Computed values

An O atom (bonded to 2 In and 1 Ga; to 3 In and 1 Ga without the defect; 2.63 Å from the defect) at an O vacancy holding one H (charge +1; as H on metal; the missing O was bonded to 1 In, 2 Ga and 1 Zn; nearest metals Ga at 1.8 Å, Zn at 2.1 Å, In at 2.3 Å, Ga at 2.3 Å and Ga at 3.4 Å) in amorphous InGaZnO4 (a-InGaZnO4) was studied in HSE06 on r2SCAN geometries (remark: such values missed their lab check; a learned potential made the glass; the sign means little, as η is near 1), where its ¹⁷O quadrupole coupling constant (C_Q) equals 5.08 MHz.